DFT results

- SiO2/4H-SiC stack with (0001) and (000-1) interfaces, added Sb atom (bonded to 3 O at 1.94 to 2.01 Å; 4.8 Å into the amorphous SiO2 from the interface at the Si face (0001) of 4H-SiC) at a Si dangling bond (backed by three O) with Sb in place of the Si (charge 0; 4.8 Å into the amorphous SiO2 from the interface at the Si face (0001) of 4H-SiC) in a stack: HSE06 ΔSCF (remark: atoms' shifts narrowly missed their lab check; one small model of the interface) difference of the Sb 3d binding energy from that of gaseous SbH3 (the solid's counted from the valence band maximum of 4H-SiC, and the gas's from the vacuum level) -6.43 eV